When Sr3Zn2P4 in C2/m is calculated with GW (G0W0 from HSE06), the calculated energy gap is 0.63 eV.

We ran r2SCAN on Sc6Cu5Al in Cmmm and found that its second-order elastic constant C11 is 156 GPa, its second-order elastic constant C12 is 49.5 GPa, its second-order elastic constant C13 is 76.0 GPa, its second-order elastic constant C22 is 158 GPa, its second-order elastic constant C23 is 68.4 GPa and its second-order elastic constant C33 is 128 GPa.

When TaVCr4 in F-43m is calculated with r2SCAN, the electronic density of states N(E_F) with SO coupling is 1.04 per eV per atom and the spin-orbit-corrected cohesive energy E_coh is 4.20 eV per atom.

When VRh2Ir8 in C2/m is calculated with r2SCAN, the calculated energy gap is 0.00 eV.

When Ta6S in P-1 is calculated with r2SCAN, the S-site V_zz is 1.84 ×10²¹ V/m², the η_Q(S) is 0.47, the abs(C_Q) for S is 3.10 MHz and the highest zero-field quadrupole resonance frequency of the S nuclei is 1.60 MHz.

When Li3SmHo2S6 in C2/m is calculated with r2SCAN, the closest Li–S contact distance is 2.68 Å, the closest Ho–S contact distance is 2.72 Å and the closest Sm–S contact distance is 2.78 Å.

When Sr3Ca2Al9 in R-3m is calculated with r2SCAN, the second-order elastic constant C11 is 99.6 GPa, the second-order elastic constant C12 is 24.9 GPa, the second-order elastic constant C13 is 21.8 GPa, the second-order elastic constant C33 is 102 GPa, the second-order elastic constant C44 is 35.5 GPa and the second-order elastic constant C14 is 6.0 GPa.

When La3Zn4Sn4 in Immm is calculated with r2SCAN, the N(E_F) is 0.35 per eV per atom.

When Cu3SbSe4 in Pmn2_1 is calculated with r2SCAN, the number of 3d electrons per copper atom in filled states is 9.7, the Cu 3d-band center vs. E_F (occupied states) is -2.33 eV, the number of 5s electrons per antimony atom in filled states is 1.6, the Sb 5s-band center vs. E_F (occupied states) is -10.58 eV, the number of 5p electrons per antimony atom in filled states is 2.6 and the number of 4p electrons per selenium atom in filled states is 4.7.

When Y3Ga3Al in C2/m is calculated with r2SCAN, the atomic volume is 22.4 Å³ per atom.

When CsAuI2 in C2/m is calculated with r2SCAN+rVV10 shifted to the HSE06 gap, the photon energy at which the direct absorption coefficient reaches 1 μm⁻¹ is 4.19 eV, the calculated optical absorption onset relative to E_g is 0.35 eV, the photon energy at which the direct absorption coefficient reaches 10 μm⁻¹ is 4.43 eV, the direct contribution to the absorption coefficient at 589 nm is 0.00 per μm and the limiting efficiency of a 0.5-micrometre-thick solar cell based on the direct absorption spectrum is 0.0 %.

We ran r2SCAN+U on RbCeNiF6 in P-31c and found that its energy offset ΔE to the next same-spin valence band is 0.00 eV.

We ran HSE06 on PbHo2S4 in Pnma (remark: 4f levels left out) and found that its calculated lowest direct bandgap is 3.18 eV.

We ran r2SCAN+U on TlV2(P2O7)2 in P-1 and found that its n-type DOS effective mass is 4.8 m0, its effective density of states in the conduction band at 300 K is 2.7e+20 per cm³, its CB1–CB2 separation within the CBM spin channel is 0.10 eV, its spin splitting between the conduction band edges is 0.93 eV, its hole effective mass m_h* is 7.9 m0 and its m_h* (DOS) is 3.6 m0.

When SrPd2Zn9 in I4_1/amd is calculated with r2SCAN, the atomic volume is 16.2 Å³ per atom.

We ran r2SCAN on Hf2RhGe in P2_1/m and found that its intraband plasma frequency is 3.72 eV, its root-mean-square Fermi velocity is 3.67 ×10⁵ m/s, its bulk resistivity × electron mean free path is 14.1 ×10⁻¹⁶ Ω m², its smallest intraband plasma frequency is 3.25 eV, its plasma frequency along the direction where it is highest is 3.99 eV and its resistivity–mean free path product along the best axis is 12.7 ×10⁻¹⁶ Ω m².